* ZnMn₂O₆ [P-31m]: DFT-HSE06 calculated band gap 0.0 eV
* TiTaMn₂ [P4/mmm]: DFT-r2SCAN reflectance (450 nm) 58 %, reflectance (550 nm) 56 %, reflectance (633 nm) 53 %, reflectance (650 nm) 52 %
* Ti₆Zn₅In [Immm]: DFT-r2SCAN (remark: metallic, and in good metals electrons carry most of the heat) bulk over shear modulus 1.75, longitudinal sound speed 5.60 km/s, transverse sound speed 3.19 km/s, mean sound speed 3.54 km/s, Debye temperature 419 K, minimum lattice thermal conductivity 1.0 W/(m K)
* KScW₂O₈ [C2/c]: DFT-r2SCAN electrons per atom (filled shells, O 2p) 4.9, band centre from the valence band top (filled shells, O 2p) -2.22 eV
* Rb₃LaTm₂S₆ [C2/m]: r2SCAN+rVV10 hole mass (along a) 0.77 m_e, hole mass (along b) 0.78 m_e, hole mass (normal to the ab plane) 4.7 m_e
* Rb(H₂S)(SH) [P-1]: r2SCAN+rVV10 field gradient Vzz (Rb) -2.62 ×10²¹ V/m², field gradient's asymmetry (Rb) 0.16, quadrupole coupling size (Rb) 8.45 MHz, highest NQR line (Rb) 4.24 MHz
* Y₆Ge₃Se₂S [C2/m]: DFT-r2SCAN plasma frequency 2.03 eV, rms Fermi velocity 5.30 ×10⁵ m/s, resistivity times mean free path 66.5 ×10⁻¹⁶ Ω m², lowest plasma frequency 1.82 eV, highest plasma frequency 2.18 eV, resistivity times mean free path along best axis 58.4 ×10⁻¹⁶ Ω m²
* Fe₂Pd₃Pt₂ [Cmmm]: DFT-r2SCAN calculated band gap with spin-orbit coupling 0.00 eV